First-principles data

rVV10 run on MoReSe4 (space group Pmmn), sheet, 4 layers finished: work function = 4.4 eV
r2SCAN run on (100)-oriented CN₂Sc₆ surface (space group C2/m), film thickness 13.7 Å finished: surface energy = 1.3 J/m²
HSE06 run on Al₈Mo₃ (space group C2/m), cadmium at the aluminum position (site 2 of 4), 1-in-24 replacement finished: substitution energy = 1.8 eV
r2SCAN run on Fr2KCdF6 (space group I4/m) (remark: doubtful: the average over energy may be far from the value at the Fermi level itself, and can even change the other way) finished: density of states within about 0.4 eV of the Fermi level = 0.570 states/eV per atom
PBEsol run on MgS₂Te₂Zn₃ (space group P3m1), neutral tellurium vacancy (site 2 of 4), pure-element reservoirs, 48-atom supercell finished: defect formation energy = 2.1 eV
PBEsol run on Ti5Rh4Pt (space group P4/mmm), (101) surface, 5.7 Å film finished: calculated band gap = 0.0 eV
PBEsol run on Y2Sc3In2N7 (space group R3m), S substituting for N (site 3 of 7), 1 in 21 (remark: doubtful: it relaxed to a cell whose proportions differ from the given one's by over 8%) finished: calculated widest gap near the Fermi level = 0.647 eV, calculated gap between filled and empty levels = 0.000 eV
PBEsol+SOC run on BiSbOS2 (space group P4/nmm), P substituting for S (1-fold site), 25% P (remark: doubtful: the moment doesn't fit the electron count, so bands are partly filled on this k-mesh) finished: net spin moment of the cell = 0.649 μB, largest spin moment on one atom = 0.177 μB, largest orbital moment on one atom, in size = 0.018 μB